First-principles data

According to SevenNet-l3i5 (machine-learned potential), scandium orthoniobate (I-4m2) has a lowest zone-centre optic mode frequency (negative when imaginary) of -45.62 cm^-1. According to SevenNet-l3i5 (machine-learned potential), Li6CSe (R-3m) has a lowest zone-centre optic mode frequency (negative when imaginary) of 96.06 cm^-1.